DFT results

Crystal	Space group	Theory	Result
KBaSbS4	P21/m	r2SCAN+rVV10	mean atomic volume 29.9 Å³ per atom
Rb5CrCl8	Cmmm	r2SCAN+U+rVV10	hole effective mass along the c axis 4.3 m_e
Zr2CoPt3Si4	P-4m2	r2SCAN	Zr-4d N(E_F) per eV per Zr atom 0.25; Co-3d N(E_F) per eV per Co atom 0.22; Pt-5d N(E_F) per eV per Pt atom 0.066; Si-3p N(E_F) per eV per Si atom 0.087
YCo3ZnB	P6/mmm	r2SCAN	number of 2p electrons per boron atom in filled states 2.7; occupied B 2p band center relative to the Fermi level -4.09 eV